| compound | theory | remark | result |
|---|---|---|---|
| NaTaO3/SrHf0.25Ge0.75O3 on LSAT(001) | a dielectric-dependent hybrid + SOC | - | VBO (NaTaO3 − SrHf0.25Ge0.75O3) -0.280 eV; calculated energy gap of NaTaO3 4.486 eV; calculated energy gap of SrHf0.25Ge0.75O3 4.730 eV |
| Pnma Cr3C(001) on Pmc21 AlInN2(010) [wurtzite (10-10)] | r²SCAN+rVV10 | this method failed a lab check: work of separation | interface separation energy 4.20 J/m^2 |
| Fd-3m PrMg2(111) on P63/mmc InSe(0001) | r²SCAN+rVV10 | this method failed a lab check: work of separation | interface separation energy 1.79 J/m^2 |
| HfRu(111)/La2GeI2(0001) stack | r²SCAN+rVV10 with HSE06 band edges | this method failed a lab check: a barrier's change between two metals on one substrate | barrier height Φ_Bn -0.09 eV; barrier height Φ_Bp 0.73 eV |